Simulation summary

vdW-DF-C09 predicts that a sheet of rhombohedral PSc2Te2 in No. 166 (1L nanosheet) has a density of states within about 0.2 eV of the Fermi energy of 0.511 states/eV per atom.